Calculated properties

Formula & Space group & Theory & K_0 [GPa] \\
\hline
In4GaN4As & I-4m2 & MACE-MPA-0 (machine-learned potential) & 96 \\
V5In4 & I4/mmm & PET-OMat-S (machine-learned potential) & 110 \\
Mo4CoGaS8 & F-43m & MACE-MPA-0 (machine-learned potential) & 142 \\
TaW7 & Immm & r2SCAN meta-GGA & 305 \\
LuInSe2 & R3m & PET-OMAD-S (machine-learned potential) & 40 \\
Ti2CrZn & P4/mmm & GGA-PBEsol & 143 \\
Ti4ReCo & Cmmm & GGA-PBEsol & 168 \\
KBaSb & F-43m & PET-MAD-S 1.6+D3(BJ) (machine-learned potential) & 21 \\
Ag2SnSe2Te & Cmc2_1 & MACE-MPA-0 (machine-learned potential) & 37 \\
Y5La3Sb8 & R-3m & MACE-MPA-0 (machine-learned potential) & 55 \\
ScCu2Al3 & P6/mmm & PET-OMat-S (machine-learned potential) & 98 \\
V4AuAlSi2 & P-6m2 & r2SCAN meta-GGA & 135 \\
RuP & Immm & HSE06 hybrid DFT & 242 \\
La2ErAg & I4/mmm & MACE-MPA-0 (machine-learned potential) & 40 \\
YGaH6 & Fm-3m & AM05 & 44 \\
Pt2AuAl & P4/mmm & r2SCAN meta-GGA & 199 \\